| Crystal | Space group | Method | Result |
|---|---|---|---|
| Sr2O(SO4) | C2/m | r2SCAN with spin–orbit coupling | valence-band spin-splitting energy 0.00 meV; valence-band spin-splitting strength α_v 0.00 eV Å; CB spin splitting 0.00 meV; conduction-band spin-splitting coefficient α 0.00 eV Å |
| InGaMoO6 | P42nm | r2SCAN with spin–orbit coupling | valence-band spin-splitting energy 0.00 meV; CB spin splitting 0.00 meV |
| Rb2Li2HfS4 | C2/m | r2SCAN with spin–orbit coupling | valence-band spin-splitting energy 0.00 meV; valence-band spin-splitting strength α_v 0.00 eV Å; CB spin splitting 0.00 meV; conduction-band spin-splitting coefficient α 0.00 eV Å |
| RbPaO2S | P4mm, #99 | r2SCAN with spin–orbit coupling | valence-band spin-splitting energy 0.00 meV; CB spin splitting 0.00 meV |
| BaAu2SiSe4 | I222 | r2SCAN with spin–orbit coupling | valence-band spin-splitting energy 17 meV; valence-band spin-splitting strength α_v 0.32 eV Å; CB spin splitting 0.00 meV; conduction-band spin-splitting coefficient α 0.18 eV Å |
| Rb2W3O9(TeO3) | P31c, #159 | r2SCAN with spin–orbit coupling | valence-band spin-splitting energy 0.00 meV; CB spin splitting 7 meV; conduction-band spin-splitting coefficient α 0.18 eV Å |
| C11H16Cl2N2O2Zn | P-1, #2 | r2SCAN with spin–orbit coupling | valence-band spin-splitting energy 0.00 meV; valence-band spin-splitting strength α_v 0.00 eV Å; CB spin splitting 0.00 meV; conduction-band spin-splitting coefficient α 0.00 eV Å |
| FrAlH2 (francium aluminum hydride) | Cmcm, #63 | r2SCAN with spin–orbit coupling | valence-band spin-splitting energy 0.00 meV; valence-band spin-splitting strength α_v 0.00 eV Å; CB spin splitting 0.00 meV; conduction-band spin-splitting coefficient α 0.00 eV Å |
| lanthanum tantalum oxynitride | Fmmm, #69 | r2SCAN with spin–orbit coupling | valence-band spin-splitting energy 0.00 meV; valence-band spin-splitting strength α_v 0.00 eV Å; CB spin splitting 0.00 meV; conduction-band spin-splitting coefficient α 0.00 eV Å |
| SrIn2F6 (strontium indium fluoride) | C2/c, #15 | r2SCAN with spin–orbit coupling | valence-band spin-splitting energy 0.00 meV; valence-band spin-splitting strength α_v 0.00 eV Å; CB spin splitting 0.00 meV; conduction-band spin-splitting coefficient α 0.00 eV Å |
| SrTeS3 | Pnma, #62 | r2SCAN with spin–orbit coupling | valence-band spin-splitting energy 0.00 meV; valence-band spin-splitting strength α_v 0.00 eV Å; CB spin splitting 0.00 meV; conduction-band spin-splitting coefficient α 0.00 eV Å |
| SiH2SeS | P1, #1 | r2SCAN with spin–orbit coupling | valence-band spin-splitting energy 1 meV; valence-band spin-splitting strength α_v 0.09 eV Å; CB spin splitting 0.00 meV |